DFT results

When the (10-11) surface of Li2SnN2 in P-3m1 (10.1 Å film) is calculated with PW91, the surface energy σ is 0.82 J/m^2. We ran GGA-PBEsol on the (100) surface of InGaAlN3 in P21 (9.8 Å film) and found that its ionization energy is 5.57 eV. When In6Te3Se2S in Cm is calculated with r²SCAN, the me* is 0.08 m0. We ran LDA on a (11-20) slab of SnSi3C4 in P3m1, No. 156 (t_film = 8.1 Å) (remark: doubtful: it includes the strain energy of another functional's geometry) and found that its surface energy σ is 2.40 J/m^2.